First-principles data

- LuSc3In2F14 [Imm2, #44]: DFT-r2SCAN energy of formation -3.79 eV per atom